Computed values

With derived from Berry phases for the Born charges (r2SCAN+U), we obtain for manganese titanium oxide (MnTiO₃) (R3c) a maximum principal value of the titanium Born effective charge tensor of 6.00 e.
Calculations on barium manganese titanium oxide (Ba₂MnTiO₅) (Ima2) with derived from Berry phases for the Born charges (r2SCAN+U) yield a maximum principal value of the titanium Born effective charge tensor of 6.03 e.
Calculations on pseudobrookite Fe₂TiO₅ with derived from Berry phases for the Born charges (r2SCAN+U) yield a maximum principal value of the titanium Born effective charge tensor of 6.44 e.